{"formula": "MgZn3Se3Te", "sg": "Amm2", "case": "+3% biaxial strain in the (001) plane", "xc": "r²SCAN", "longest Mg–neighbour distance in the first coordination sphere [Å]": 2.622, "out-of-plane strain ε⊥ for the (001) orientation [%]": -3.731}
{"formula": "W2TaSi6", "sg": "Fmmm, orthorhombic", "xc": "PBEsol", "volume per atom [A^3/atom]": 14}
{"formula": "TiNbSi", "sg": "I4mm", "xc": "PBEsol", "volume per atom [A^3/atom]": 16}
{"formula": "Pt2Ag3", "sg": "R-3m, rhombohedral", "xc": "PBEsol+SOC", "electronic density of states near the Fermi level (within about 0.2 eV) [states/eV per atom]": 0.411}
{"formula": "Zr2Ti3VO2", "sg": "Imm2, orthorhombic", "xc": "HSE06", "electronic density of states near the Fermi level (within about 0.2 eV) [states/eV per atom]": 0.439}
{"formula": "ScTe", "sg": "P63/mmc, hexagonal", "case": "biaxial ε∥ = +1.6%, (0001) plane", "xc": "PBEsol", "remark": "without LO-TO splitting", "highest optical phonon frequency at Γ [cm^-1]": 227}
{"formula": "ScZrTi2P2", "sg": "I4mm, tetragonal", "xc": "HSE12s", "volume per atom [A^3/atom]": 16}
{"formula": "Fe3As2", "sg": "P-3m1", "case": "on the lattice of Ru3As2", "xc": "PBEsol", "remark": "doubtful; without LO-TO splitting", "highest optical phonon frequency at Γ [cm^-1]": 274}
{"formula": "α-quartz SiO2", "sg": "P3221, trigonal", "case": "+6.75% [1-100]/[0001] shear strain", "xc": "HSE06", "lowest zone-center optical phonon frequency (negative if imaginary) [cm^-1]": 76.39}
{"formula": "MnFe2Co", "sg": "I4/mmm, tetragonal", "xc": "PBEsol", "remark": "doubtful", "volume per atom [A^3/atom]": 11}
{"formula": "Sn2MgO2Cl2", "sg": "C2/m, monoclinic", "xc": "r2SCAN+rVV10", "E_f [eV/atom]": -1.8}
{"formula": "MnFe2Ni", "sg": "I4/mmm", "case": "+2% biaxial strain in the (001) plane, other dimensions held", "xc": "r²SCAN", "remark": "doubtful: it relaxed to a cell whose proportions differ from the given one's by over 8%; without LO-TO splitting", "highest optical phonon frequency at Γ [cm^-1]": 285}
{"formula": "InAsO4", "sg": "C2221, orthorhombic", "lab value": "InAsO4 (phase not stated): formation enthalpy = -233.8 kcal/mol (298 K)", "xc": "PBEsol", "remark": "doubtful: it relaxed to a cell whose proportions differ from the given one's by over 8%", "E_f [eV/atom]": -1.4}
{"formula": "GeSn", "sg": "Pmma", "xc": "r²SCAN", "volume per atom [A^3/atom]": 29}
{"formula": "FeNbO4", "sg": "Cmmm, orthorhombic", "xc": "HSE06", "remark": "not the ground state", "magnetic moment per atom [μB per atom]": 0.8}
{"formula": "FeB", "sg": "P-6m2, hexagonal", "case": "biaxial ε∥ = +1.5%, (11-20) plane", "lab value": "unstrained FeB (Pnma): band gap = 0 eV (a metal, no gap)", "xc": "LDA", "calculated band gap Eg [eV]": 0.0}
{"formula": "Mg5Zn", "sg": "P-6m2, hexagonal", "xc": "LAK", "volume per atom [A^3/atom]": 21}
{"formula": "MgCdHgS3", "sg": "P-4m2, tetragonal", "xc": "PBEsol", "single-crystal elastic constant C13 [GPa]": 52.86, "single-crystal elastic constant C33 [GPa]": 68.15, "single-crystal elastic constant C44 [GPa]": 25.29, "Hill-averaged Poisson ratio": 0.369, "longitudinal acoustic velocity (polycrystalline average) [km/s]": 4.065, "polycrystalline shear wave velocity [km/s]": 1.850}
{"formula": "ErAl2", "sg": "P6/mmm, hexagonal", "xc": "r²SCAN", "remark": "without LO-TO splitting", "highest optical phonon frequency at Γ [cm^-1]": 366}
{"formula": "Cd2Zn4Se4STe", "sg": "P1, triclinic", "case": "fixed Mg2Zn4Se4STe cell", "xc": "DD-r2SCANH", "calculated min. direct gap [eV]": 2.688}
{"formula": "ZnSc2Au", "sg": "Fm-3m, cubic", "xc": "r²SCAN", "ρ [g cm⁻³]": 7.717, "avg. NN distance rNN [Å]": 2.909, "unit-cell parameter a [Å]": 6.718, "average nearest-neighbor distance at the 8-coordinate Zn site [Å]": 2.909}
{"formula": "Nb2MoZn", "sg": "P4/mmm", "xc": "r²SCAN", "lowest zone-center optical phonon frequency (negative if imaginary) [cm^-1]": 139.0}
{"formula": "GaAl4As4Sb", "sg": "Imm2", "case": "on the lattice of InAl4As4Sb", "xc": "HSE06", "calculated min. direct gap [eV]": 1.657}
{"formula": "La2AuCu", "sg": "Pm, monoclinic", "xc": "PBEsol", "volume per atom [A^3/atom]": 25}